Calculated properties

Calculations on orthorhombic YCo2BeB5 (#44) with DFT-PBE yield a magnetic moment per atom of 0.0 Bohr magnetons per atom.
With DFT-PBE, we obtain for orthorhombic LuPdSi (#62) an average volume per atom of 18 Å3/atom.